When the (110) face of Zn2CdS3 [Cmc2_1] (17.5 Å thick film) is calculated with HSE06@PBE, the calculated band gap Eg is 3.1 eV.
When the (010) face of Cu2ZnSiO4 [C2/m] (5.6 Å thick film) is calculated with PBEsol, the electron affinity (EA) is 3.9 eV.
We ran HSE06 on a (001) surface slab of Ta3Mo (approx. thickness: 11 Å, orientation: {332} (parent cubic basis), substitution: Hf for outermost Ta) and found that its N(E) within ~0.2 eV of EF is 0.683 states/eV per atom.
When the neutral Li vacancy (Vac_Li) (next to 5 Li, 4 N and 1 V) in alpha-lithium nitridovanadate (relative to the pure elements, supercell of 48 atoms) is calculated with MACE-MPA-0 (machine-learned potential), the ΔEf is 1.1 eV.
We ran HSE06 on the neutral O vacancy (V_O) in MgLaNO [Pmc2_1] (periodic cell with 32 atoms) and found that its calculated widest band gap in the vicinity of the Fermi level is 1.225 eV and its calculated highest occupied to lowest unoccupied eigenvalue gap is 1.225 eV.
When Ta2Pd3 [I4/mmm] is calculated with TM, the N(E) within ~0.2 eV of EF is 0.671 states/eV per atom.
We ran LDA on Zr5Ge3O [P6_3/mcm] and found that its N(E) within ~0.4 eV of EF is 0.448 states/eV per atom.
We ran r²SCAN on the (001) face of Sr2LaF8 [Immm] (6.1 Å thick film) and found that its N(E) within ~0.2 eV of EF is 1.034 states/eV per atom.
We ran BLYP on Zr15C11NO3 [Cm] and found that its N(E) within ~0.4 eV of EF is 0.309 states/eV per atom.
When Ag25Ge2 [Immm] (near configuration) is calculated with HSE06 (remark: doubtful), the N(E) within ~0.4 eV of EF is 0.196 states/eV per atom.
When P at the O position (P_O) (site 1 of 3) in Ba2Lu2O5 [Ima2] (sublattice concentration 1/20) is calculated with WC, the total spin moment ms of the cell is 1 μB and the maximum spin magnetic moment on a single atom is 0.671 μB.
When the (001) face of NbIr [P2_1/m] (14.6 Å thick film) is calculated with HSE06, the calculated band gap Eg is 0.0 eV. In experiments on bulk NbIr (phase not stated), the band gap is 0 eV (a metal, no gap).